First-principles data

According to PBEsol, Pt4VMnMo2 [No. 65] (keeping the Ta2MnVPt4 lattice) has an electronic density of states near the Fermi level (within about 0.2 eV) of 0.828 states/eV per atom, a spin polarization around the Fermi energy of 8.51 % and a maximum local spin moment of 3.045 μ_B.
According to r²SCAN, Li2BaCdSb2 [C2/m] has a formation enthalpy of -0.79 eV per atom.
According to r²SCAN, Y$_{3}$AgZn$_{2}$ [No. 164] has an electronic density of states near the Fermi level (within about 0.2 eV) of 0.768 states/eV per atom, a direction-averaged Drude plasma frequency of 3.875 eV, an intraband plasma frequency ω$_{p}$ (E ∥ ab) of 4.068 eV, a c-axis Drude plasma frequency of 3.455 eV, an orientationally averaged ρλ figure of merit of 14.68 10⁻¹⁶ Ω m² and an in-plane ρλ product of 13.40 10⁻¹⁶ Ω m².
According to revPBE0, ordered Hf$_{0.5}$Zr$_{0.5}$O$_{2}$ [No. 7] (remark: doubtful: it includes the strain energy of another functional's geometry) has a ΔE$_{mix}$ vs. Pca21 HfO$_{2}$ and Pca21 ZrO$_{2}$ of 0.357 meV/atom.
At the HSE06 level, L12 Pt$_{3}$Ni [No. 221] (shear strain of +2.25% between the [110] and [001] directions) shows a computed energy band gap of 0.00 eV.
At the PBEsol level, Ni2InSn [Cmcm] shows an elastic Debye temperature θ$_{D}$ of 247.3 K.
According to OFR2, Ca2LaTaO6 [C2/m] (+3.38% shear strain between [100] and [010]) has a computed E$_{g}$^dir of 3.673 eV.
According to GFN1-xTB (tight binding), ordered Ga$_{0.2}$Al$_{0.8}$As [No. 44] has an elastic Debye temperature θ$_{D}$ of 309.5 K.
According to r²SCAN, ordered W$_{0.5}$Mo$_{0.5}$GeSi [No. 8] has an average volume per atom of 14.2 Å³ per atom.
At the PBEsol level, Sc$_{2}$S [No. 129] (under biaxial strain of +1.5% in the (100) plane) shows a computed energy band gap of 0.00 eV.
At the AK13 level, Ba$_{2}$AgAs [No. 160] shows an electron effective mass m* of 0.70 m_e.
At the HSE06 level, Mg$_{3}$PdZn$_{2}$ [No. 123] shows a computed energy band gap of 0.00 eV.
At the LDA level, ordered ZrIn$_{0.5}$Al$_{0.5}$ [No. 123] (under biaxial strain of -0.5% in the (100) plane) shows an electronic density of states near the Fermi level (within about 0.2 eV) of 0.710 states/eV per atom, an average Fermi velocity of 3.930 10⁵ m/s, a strain energy of 0.560 meV/atom and a mean in-plane stress σ$_{∥}$ (positive = tensile) of -0.988 GPa.
According to r²SCAN, ordered Si$_{2.5}$Ge$_{1.5}$C [No. 160] has an average volume per atom of 16.6 Å³ per atom.
According to PBEsol, YAgAu$_{2}$ [No. 139] (remark: without LO-TO splitting) has a maximum zone-center phonon frequency (no LO-TO splitting) of 165 cm⁻¹.
According to PET-OMAD-S (machine-learned potential), Li$_{3}$YSc$_{2}$S$_{3}$Te$_{3}$ [No. 157] (remark: without LO-TO splitting) has a maximum zone-center phonon frequency (no LO-TO splitting) of 385 cm⁻¹.
At the r²SCAN level, Sn$_{2}$Bi$_{2}$STe$_{4}$ [No. 160] shows a computed E$_{g}$^dir of 0.559 eV.
According to r²SCAN, SrAuCuSi2 [I-4m2] (+0.8% uniaxial strain along [001]) has a ⟨ε$_{⊥}$⟩ of -0.265 %.
According to SevenNet-0 (machine-learned potential), Gd$_{3}$YO$_{4}$F$_{4}$ [No. 8] has an average volume per atom of 14.0 Å³ per atom.
According to r²SCAN, Ga$_{2}$AsPS$_{6}$Se$_{2}$ [No. 1] has an electron effective mass m* of 0.95 m_e.
At the PBEsol level, scandium niobate (ScNbO$_{4}$) [No. 14] shows a formation enthalpy of -3.12 eV per atom.
At the LDA level, LiSrP [No. 187] (under biaxial strain of +1.2% in the (11$\bar{2}$0) plane) shows a lowest optical phonon frequency at Γ (imaginary shown as negative) of 126.3 cm⁻¹.
According to HSE06, Ti$_{2}$Ir [No. 139] has a formation enthalpy of -0.85 eV per atom.
According to OFR2, Ca$_{2}$Ir$_{2}$GaSi [No. 99] has an electronic density of states near the Fermi level (within about 0.4 eV) of 0.413 states/eV per atom.